Calculated properties

Q: What does PET-OMat-S (machine-learned potential) give for a neutral Nb-on-Ta antisite (site 2 of 3) in Ta6NbWC8 (space group Immm) (32-atom cell, from the pure elements)?
A: The formation enthalpy is 0.20 eV.

Q: What does PBEsol give for a neutral vacancy on the gallium sublattice (site 3 of 4) in Ga6P2As3Sb (space group Pmm2, orthorhombic) (24-atom cell, from the pure elements) (remark: doubtful)?
A: The formation enthalpy is 3.26 eV.

Q: What does HSE06 give for a neutral Hf-on-Zr antisite (site 1 of 2) in HfZr2MoC4 (space group R3m) (32-atom cell, from the pure elements) (remark: doubtful: it includes the strain energy of another functional's geometry)?
A: The formation enthalpy is -0.12 eV.

Q: What does r2SCAN give for a neutral vacancy on the copper sublattice in K2CuIrH6 (space group P-3m1, trigonal) (60-atom cell, from the pure elements) (remark: doubtful: the cell's symmetry or starting geometry may have kept it from a lower structure)?
A: The formation enthalpy is 1.05 eV.

Q: What does HSE06 give for a neutral vacancy on the copper sublattice (4-fold site) in MgCu2O4 (space group Imma, orthorhombic) (28-atom cell, from the pure elements) (remark: doubtful: it includes the strain energy of another functional's geometry)?
A: The formation enthalpy is 4.34 eV.

Task: estimate the LDA result for a neutral vacancy on the magnesium sublattice (9-fold site) in Mg8Pd2Sn3 (space group Cmmm, orthorhombic) (26-atom cell, from the pure elements).
Answer: formation enthalpy 0.71 eV

Task: estimate the HSE06 result for a neutral native potassium interstitial in KLiHgF6 (space group P312, trigonal) (27-atom cell, from the pure elements) (remark: doubtful: it includes the strain energy of another functional's geometry).
Answer: formation enthalpy -6.52 eV

Task: estimate the PBEsol result for a neutral vacancy on the lanthanum sublattice in LaZnHfAs3 (space group P21/m, monoclinic) (24-atom cell, from the pure elements).
Answer: formation enthalpy 5.24 eV